{"compound": "orthorhombic silver copper sulfide (AgCuS)", "space_group": "Pnma", "method": "r²SCAN+SOC", "remark": "The undoped crystal's own electrons and holes change the coefficient by 10 μV/K or more up to 10¹⁸ per cm³ at 600 K and up to 10¹⁹ at 900 K, and the second set's often at heavier doping and lower temperature too. Those values, of which some even have their sign reversed, hang on the gap, and on giving electrons and holes the same relaxation time. r2SCAN usually makes a gap too narrow", "undoped Seebeck coefficient (300 K) [μV/K]": 259}
{"compound": "tetragonal Ag₃InGa₂Se₆", "space_group": "I4̄", "method": "HSE06+SOC", "undoped Seebeck coefficient (a, 600 K) [μV/K]": -766, "undoped Seebeck coefficient (c, 600 K) [μV/K]": -745}
{"compound": "orthorhombic YCuSnSe₂S", "space_group": "Cmcm", "method": "HSE06+SOC", "undoped Seebeck coefficient (a, 900 K) [μV/K]": -383, "undoped Seebeck coefficient (b, 900 K) [μV/K]": -132, "undoped Seebeck coefficient (c, 900 K) [μV/K]": -522}
{"compound": "monoclinic Bi₂Te₂S", "space_group": "P2₁/m", "method": "HSE06+SOC", "undoped Seebeck coefficient (third, 300 K) [μV/K]": -45}
{"compound": "SrBiCuSe3", "space_group": "P21/m", "method": "r²SCAN+SOC", "remark": "The undoped crystal's own electrons and holes change the coefficient by 10 μV/K or more up to 10¹⁸ per cm³ at 300 K, up to 10¹⁹ at 600 K and up to 10²⁰ at 900 K, and the second set's often at heavier doping and lower temperature too. Those values, of which some even have their sign reversed, hang on the gap, and on giving electrons and holes the same relaxation time. r2SCAN usually makes a gap too narrow. HSE06 gives these bands a gap of 0.93 eV", "undoped Seebeck coefficient (third, 300 K) [μV/K]": -93}
{"compound": "rhombohedral K₅CuSb₂", "space_group": "R3̄m", "method": "r²SCAN+SOC", "remark": "The undoped crystal's own electrons and holes change the coefficient by 10 μV/K or more up to 10¹⁸ per cm³ at 900 K, and the second set's often at heavier doping and lower temperature too. Those values hang on the gap, and on giving electrons and holes the same relaxation time. r2SCAN usually makes a gap too narrow. HSE06 gives these bands a gap of 1.34 eV", "undoped Seebeck coefficient (a, 600 K) [μV/K]": -915, "undoped Seebeck coefficient (c, 600 K) [μV/K]": -960}
{"compound": "orthorhombic LiBaGe₂", "space_group": "Pnma", "method": "HSE06+SOC", "undoped Seebeck coefficient (600 K) [μV/K]": 2}
{"compound": "hexagonal PrZn₃P₃", "space_group": "P6₃/mmc", "method": "HSE06", "undoped Seebeck coefficient (a, 300 K) [μV/K]": -60, "undoped Seebeck coefficient (a, 600 K) [μV/K]": -72, "undoped Seebeck coefficient (a, 900 K) [μV/K]": -85}
{"compound": "monoclinic CuTe₂Br", "space_group": "P2₁/c", "method": "r²SCAN+SOC", "remark": "The undoped crystal's own electrons and holes change the coefficient by 10 μV/K or more up to 10¹⁸ per cm³ at 600 K and up to 10²⁰ at 900 K, and the second set's often at heavier doping and lower temperature too. Those values, of which some even have their sign reversed, hang on the gap, and on giving electrons and holes the same relaxation time. r2SCAN usually makes a gap too narrow. HSE06 gives these bands a gap of 1.25 eV", "undoped Seebeck coefficient (third, 900 K) [μV/K]": 74}
{"compound": "monoclinic Hf₂ZrSe₆", "space_group": "C2/m", "method": "r²SCAN+SOC", "remark": "The undoped crystal's own electrons and holes change the coefficient by 10 μV/K or more up to 10¹⁸ per cm³ at 600 K and up to 10¹⁹ at 900 K, and the second set's often at heavier doping and lower temperature too. Those values hang on the gap, and on giving electrons and holes the same relaxation time. r2SCAN usually makes a gap too narrow. HSE06 gives these bands a gap of 0.77 eV", "undoped Seebeck coefficient (third, 900 K) [μV/K]": -32}
{"compound": "orthorhombic Bi₄O₄Se₃", "space_group": "Amm2", "method": "HSE06+SOC", "undoped Seebeck coefficient (300 K) [μV/K]": 387}
{"compound": "trigonal ordered In₀.₂₅Ga₀.₇₅N", "space_group": "P3m1", "method": "HSE06+SOC", "undoped Seebeck coefficient (900 K) [μV/K]": -797}
{"compound": "tetragonal Ba₄BiSbO", "space_group": "I4mm", "method": "r²SCAN+SOC", "remark": "The undoped crystal's own electrons and holes change the coefficient by 10 μV/K or more up to 10¹⁹ per cm³ at 900 K, and the second set's often at heavier doping and lower temperature too. Those values hang on the gap, and on giving electrons and holes the same relaxation time. r2SCAN usually makes a gap too narrow. HSE06 gives these bands a gap of 0.70 eV", "undoped Seebeck coefficient (a, 600 K) [μV/K]": -2}
{"compound": "tetragonal BaMg₂Pb₂", "space_group": "P4/nmm", "method": "HSE06+SOC", "undoped Seebeck coefficient (a, 300 K) [μV/K]": -19}
{"compound": "Cs3Bi2Br9", "space_group": "P-3m1", "method": "r²SCAN+SOC", "undoped Seebeck coefficient (a, 900 K) [μV/K]": -553, "undoped Seebeck coefficient (c, 900 K) [μV/K]": 438}
{"compound": "tetragonal copper magnesium tin selenide (Cu₂MgSnSe₄)", "space_group": "P4̄2m", "method": "HSE06+SOC", "undoped Seebeck coefficient (a, 300 K) [μV/K]": -396, "undoped Seebeck coefficient (a, 600 K) [μV/K]": -206, "undoped Seebeck coefficient (a, 900 K) [μV/K]": -141, "undoped Seebeck coefficient (c, 300 K) [μV/K]": -373, "undoped Seebeck coefficient (c, 600 K) [μV/K]": -203, "undoped Seebeck coefficient (c, 900 K) [μV/K]": -152}